First-principles data

At the rev-vdW-DF2 level, Sc(cyclo[CCHCHCHCH])CpCl adsorbed on Sc/Si-terminated ScSi(010) (axes c < a < b) shows a shortest Sc–Si bond length between adsorbate and surface of 2.98 Å, a d_min(Sc_ads-Sc_surf) of 3.35 Å, a shortest C–Sc bond length between adsorbate and surface of 2.29 Å, a shortest H–Sc bond length between adsorbate and surface of 2.28 Å, a shortest Cl–Sc bond length between adsorbate and surface of 2.49 Å and a longest Sc-C bond length in the adsorbate of 2.54 Å.